With r2SCAN meta-GGA, we obtain for Ca2LaAg2Sn2 (R-3m) a mean interband ε2 from 800 to 2500 nm of 14.